{"compound": "C8H14F3PS", "space_group": "P-1", "method": "r²SCAN+rVV10", "splitting of the top two valence bands [eV]": 0.00}
{"compound": "AuInSe2", "space_group": "P-1", "method": "HSE06", "calculated minimum direct band gap [eV]": 1.69, "calculated band gap including spin-orbit coupling [eV]": 1.56, "calculated smallest direct gap including spin–orbit coupling (SOC) [eV]": 1.68}